Simulation summary

compound; system; method; result
gaseous Ta(NtBu)(OH)⁻; doublet, anion of: (tert-butylimido)(hydroxo)tantalum; ωB97X-D3(BJ); "interatomic distance d(Ta-N) 1.809 angstrom; interatomic distance d(Ta-O) 1.976 angstrom; angle between the Ta–N and Ta–O bonds 152 deg"
gaseous Ta(NtBu)Cl3⁺; doublet, cation of: (tert-butylimido)trichlorotantalum; ωB97X-D3(BJ); "interatomic distance d(Ta-N) 1.846 angstrom; shortest Ta–Cl bond length (central atom to ligand) 2.226 angstrom; longest Ta–Cl distance from the central atom to a ligand 2.233 angstrom; θ_min(Cl–Ta–Cl) 109 deg; widest Cl–Ta–Cl angle 114 deg; narrowest Cl–Ta–N angle 106 deg"
gaseous Ta(NtBu)(OMe)3; -; PBE0-D3(BJ); "Ta-N internuclear separation (center-ligand) 1.767 angstrom; Ta-O internuclear separation (center-ligand) 1.894 angstrom; partial charge on the central Ta from IAO population analysis 1.61 e; QTAIM atomic charge q(Ta) at the central atom 2.75 e"
homogeneous gas-phase conversion of TaCl5 to Ta(N(CH3)2)Cl4 by ligand exchange with Al(N(CH3)2)3 releasing Al(N(CH3)2)2Cl; -; ωB97X-D3(BJ); "Ta–N internuclear separation for the new bond in the first-listed product 1.90 angstrom; MBO(Ta–N) for the new bond in the first product 1.35; Ta Hirshfeld charge (first product) 0.63 e; length of the newly formed Al–Cl bond in the second product 2.10 angstrom; Mayer bond order between the newly bonded Al and Cl atoms in the second product 1.13; Hirshfeld atomic charge of Al in the second reaction product 0.57 e"
first transition state in the aqueous cleavage of the Ta-N bond of TaO(OH)2-NHTaO(OH)2 (a cluster model of the oxidised surface of a nitride of Ta) by HF2⁻; "3 further explicit waters, etchant at 1 mol/L, a path on which the metal first binds the new group; at this point: Ta-F forms and H transfer"; B3LYP-D4/C-PCM; "Ta-N bond distance (bond to the leaving group) 2.192 angstrom; imaginary frequency magnitude 78 cm⁻¹; Ta-F distance (forming bond) 3.189 angstrom; ∠(incoming group···central atom–leaving group) 82 deg"
second transition state in the aqueous cleavage of the Ta-N bond of TaO(OH)2-NHTaO(OH)2 (a cluster model of the oxidised surface of a nitride of Ta) by HO2⁻ (keeping its O-O bond); "3 further explicit waters, etchant at 1 mol/L, a path on which the metal first binds the new group; at this point: Ta-N breaks"; B3LYP-D4/C-PCM; "Ta-N bond distance (bond to the leaving group) 3.352 angstrom; imaginary frequency magnitude 42 cm⁻¹"
gaseous Ta(NtBu)F⁺; doublet, cation of: (tert-butylimido)fluorotantalum; ωB97X-D3(BJ); "interatomic distance d(Ta-N) 1.710 angstrom; interatomic distance d(Ta-F) 1.831 angstrom; angle between the Ta–F and Ta–N bonds 105 deg"
first intermediate in the aqueous cleavage of the Ta-N bond of TaO(OH)2-NHTaO(OH)2 (a cluster model of the oxidised surface of a nitride of Ta) by H2O2 (keeping its O-O bond); "3 further explicit waters, etchant at 1 mol/L, a path on which the metal first binds the new group; at this point: with the bond whole and a new group other than water on the metal"; B3LYP-D4/C-PCM; Ta-N bond distance (bond to the leaving group) 2.288 angstrom
gaseous Ta(NEt)F3⁺; doublet, cation of: (ethylimido)trifluorotantalum; ωB97X-D3(BJ); "interatomic distance d(Ta-N) 1.862 angstrom; center–ligand internuclear distance R(Ta–F) 1.827 angstrom; θ_min(F–Ta–F) 109 deg; widest F–Ta–F angle 115 deg; narrowest F–Ta–N angle 107 deg; ∠(F–Ta–N)_max 108 deg"
product complex of the gas-phase ligand exchange Ta((CH3)3CN)(N(CH3)2)3 + AlH3 → TaH((CH3)3CN)(N(CH3)2)2 + AlH2(N(CH3)2); singlet state; ωB97X-D3(BJ); "tantalum–nitrogen distance for the bond that the reaction cleaves 2.26 angstrom; bond order (Mayer) of the Ta–N bond broken on going from reactants to products 0.49; aluminum–hydrogen distance for the bond that the reaction cleaves 3.85 angstrom; bond order (Mayer) of the Al–H bond broken on going from reactants to products 0.00; Ta-H internuclear distance for the bond formed in going from reactants to products 1.81 angstrom; Mayer bond order of the Ta–H bond formed in the reaction 1.00"
gaseous Ta(NEt2)2; name: bis(diethylamido)tantalum; ωB97X-D3(BJ); "center–ligand internuclear distance R(Ta–N) 1.945 angstrom; bond angle ∠(N–Ta–N) 133 deg"
gaseous Ta(NEt)Me3; -; PBE0-D3(BJ); "Ta-N internuclear separation (center-ligand) 1.752 angstrom; Ta-C internuclear separation (center-ligand) 2.152 angstrom; partial charge on the central Ta from IAO population analysis 1.44 e; QTAIM atomic charge q(Ta) at the central atom 2.37 e"
gaseous Ta(NtBu)F⁻; doublet, anion of: (tert-butylimido)fluorotantalum; ωB97X-D3(BJ); "interatomic distance d(Ta-N) 1.806 angstrom; interatomic distance d(Ta-F) 1.981 angstrom; angle between the Ta–F and Ta–N bonds 157 deg"
the intermediate in the aqueous cleavage of the Ta-N bond of TaO(OH)2-NHTaO(OH)2 (a cluster model of the oxidised surface of a nitride of Ta) by H3PO4; "3 further explicit waters, etchant at 1 mol/L, a path on which the metal first binds the new group; at this point: with the bond whole and a new group other than water on the metal"; B3LYP-D4/C-PCM; Ta-N bond distance (bond to the leaving group) 2.190 angstrom
gaseous Ta(NH2)2⁻; triplet, anion of: diamidotantalum; ωB97X-D3(BJ); "center–ligand internuclear distance R(Ta–N) 2.026 angstrom; bond angle ∠(N–Ta–N) 151 deg"